Simulation summary

Crystal, Space group, Case, Theory, Result
ZnCd3Hg2S6, P1, -, r²SCAN, effective mass of electrons 0.12 m_0
CaLaPdCu, Pm, -, r2SCAN+SOC, DOS within ~0.4 eV of EF 0.645 states/eV per atom
LaPtGe2(001) surface, #63, 6.6 Å thick layer, rev-vdW-DF2, WF 3.86 eV
PtNiSb4, #10, -, r2SCAN-L, calculated electronic band gap 0.00 eV
AgInSbS4, Imma, "P substituting for S (next to 1 Ag, 1 In and 2 Sb), 1 in 16", LDA, substitution energy E_sub 1.18 eV
LuAuSi, P-6m2, "(11-20) surface, 8.5 Å film", GGA-PBEsol, WF 4.37 eV
Zr2Ni7, #12, -, BEEF-vdW, DOS within ~0.2 eV of EF 0.846 states/eV per atom
Ti4Ge2AlPb, #10, -, LDA+SOC, calculated electronic band gap 0.00 eV